Computed values

compound  space group  method  cell volume per atom [Å^3/atom]
Sc2TiMnAu8  #139  PBEsol  17.1
ordered SnS1.5Se0.5  #31  SCAN+rVV10  23.9
ordered Zr0.5Ti1.5N  #38  HISS  12.9
BeHg4STe4  Imm2  r2SCAN  30.6